HISS gives Bi on Si's site next to Te on Si's site in diamond cubic Si [Fd-3m] (net spin 0 μB at charge +1 and 1 μB at charge 0) (remark: it has rearranged away from the named sites; depends on the cell's size; from an extrapolated curve; such barriers missed their lab check, and real ones can be far lower) a classical thermal barrier for electron capture from the 1D configuration-coordinate model, starting charge state +1 of 0.02 eV.
DFT-HSE06 gives Se on O's site in β-Ga2O3 [C2/m] (on the O site with 3 Ga neighbours at a mean 1.91 Å, net spin 1 μB at charge +1 and 0 μB at charge 0) (remark: one charge is never the lowest (negative U); such barriers missed their lab check, and real ones can be far lower) a classical thermal barrier for electron capture from the 1D configuration-coordinate model, starting charge state +1 of 0.52 eV and an electron capture barrier from Marcus theory (initial charge state +1) of 0.74 eV.
HISS predicts that Co on In's site in bixbyite In2O3 [Ia-3] (on the In site with 6 O neighbours at a mean 2.18 Å, net spin 4 μB at charge 0 and 3 μB at charge -1) (remark: the carrier changes its orbital on the way; a real capture probably passes through an excited state; the host also self-traps holes; from an extrapolated curve; such barriers missed their lab check, and real ones can be far lower) has a height of the crossing point above the initial-state minimum in the configuration coordinate diagram, hole capture at q = -1 of 0.32 eV.
DD-r2SCAN gives F_O in corundum (alumina) (net spin moment: 1 μB for charge 0, 0 μB for charge -1) (remark: one charge is never the lowest (negative U); it has rearranged away from the named sites; one vibration describes it poorly; such barriers missed their lab check, and real ones can be far lower) a classical thermal barrier for electron capture from the 1D configuration-coordinate model, starting charge state 0 of 0.02 eV and an electron capture barrier from Marcus theory (initial charge state 0) of 0.04 eV.
DFT-r2SCAN predicts that Ge_Ti in anatase titanium dioxide [No. 141] (net spin moment: 1 μB for charge +1, 0 μB for charge 0) (remark: one charge would lose its carrier to a band; such barriers missed their lab check, and real ones can be far lower) has a classical thermal barrier for electron capture from the 1D configuration-coordinate model, starting charge state +1 of 0.41 eV.
DD-r2SCAN predicts that a vanadium-on-Zr substitution in monoclinic zirconia [No. 14] (net spin moment: 0 μB for charge +1, 1 μB for charge 0) (remark: from an extrapolated curve; such barriers missed their lab check, and real ones can be far lower) has a classical thermal barrier for electron capture from the 1D configuration-coordinate model, starting charge state +1 of 1.68 eV.
HISS gives the N_O–N_O complex in monoclinic hafnium oxide [No. 14] (O sites: CN = 3 to Hf, d_avg = 2.08 Å, and CN = 3 to Hf, d_avg = 2.08 Å, M = 1 μB (q = +1), 0 μB (q = 0)) (remark: it has rearranged away from the named sites; one charge is never the lowest (negative U); such barriers missed their lab check, and real ones can be far lower) a classical thermal barrier for electron capture from the 1D configuration-coordinate model, starting charge state +1 of 1.31 eV and an electron capture barrier from Marcus theory (initial charge state +1) of 0.39 eV.
DFT-r2SCAN predicts that the Mg_Si–B_C complex in 4H-silicon carbide [No. 186] (carbon and silicon sites both quasi-cubic, net magnetic moments of 2 and 1 μB for charge states +1 and 0 respectively, charge state 0 in a metastable configuration) (remark: one charge is never the lowest (negative U); from an extrapolated curve; such barriers missed their lab check, and real ones can be far lower) has a classical thermal barrier for electron capture from the 1D configuration-coordinate model, starting charge state +1 of 0.08 eV.
HISS gives the H_i–N_O complex in alpha-quartz silica (spin magnetic moments of 1 and 0 μB in charge states -1 and -2, respectively, metastable in charge state -2) (remark: one charge is never the lowest (negative U); the pair isn't bound at some charges; the carrier changes its orbital on the way; one vibration describes it poorly; such barriers missed their lab check, and real ones can be far lower) a classical thermal barrier for electron capture from the 1D configuration-coordinate model, starting charge state -1 of 0.64 eV.
DFT-HSE06 predicts that Ge_Mg in B1 magnesium oxide (net spin moment: 0 μB for charge +2, 1 μB for charge +1) (remark: one charge is never the lowest (negative U); such barriers missed their lab check, and real ones can be far lower) has a height of the crossing point above the initial-state minimum in the configuration coordinate diagram, hole capture at q = +1 of 0.93 eV.
DD-r2SCAN predicts that the V_In–Al_Zn complex in IGZO [No. 10] (with an ordered cation distribution, In sublattice site surrounded by 6 O at 2.19 Å on average, net spin moment 1 μB when the charge is +1 and 2 μB when it is 0, in a metastable geometry when it is +1) (remark: the same atoms are lower as another defect; may be a broken-symmetry spin state; one charge is never the lowest (negative U); the spin is unsure; such barriers missed their lab check, and real ones can be far lower) has a height of the crossing point above the initial-state minimum in the configuration coordinate diagram, hole capture at q = 0 of 0.00 eV and a Marcus barrier for valence-band hole capture by the 0 charge state of 0.01 eV.
HISS gives the V_O–In_Zn complex in wurtzite zinc oxide [No. 186] (net spin moment: 1 μB for charge +2, 0 μB for charge +1) (remark: one charge is never the lowest (negative U); the pair isn't bound at some charges; such barriers missed their lab check, and real ones can be far lower) a classical thermal barrier for electron capture from the 1D configuration-coordinate model, starting charge state +2 of 0.51 eV, an electron capture barrier from Marcus theory (initial charge state +2) of 0.40 eV, a height of the crossing point above the initial-state minimum in the configuration coordinate diagram, hole capture at q = +1 of 0.00 eV and a Marcus barrier for valence-band hole capture by the +1 charge state of 0.00 eV.
DD-r2SCAN gives the Si_N–Mg_Si complex in β-silicon nitride (N site with 3 Si ligands, mean bond length 1.73 Å, net spin moment 1 μB when the charge is 0 and 0 μB when it is -1, metastable geometry at charge 0) (remark: it has rearranged away from the named sites; such barriers missed their lab check, and real ones can be far lower) a classical thermal barrier for electron capture from the 1D configuration-coordinate model, starting charge state 0 of 1.17 eV, an electron capture barrier from Marcus theory (initial charge state 0) of 0.73 eV and a Marcus barrier for valence-band hole capture by the -1 charge state of 2.10 eV.